Computed values

Formula & Symmetry & Functional & Bulk modulus B0 [GPa] \\
\hline
ZnCdMgO₃ & P3m1 & MACE-MPA-0 (machine-learned potential) & 103 \\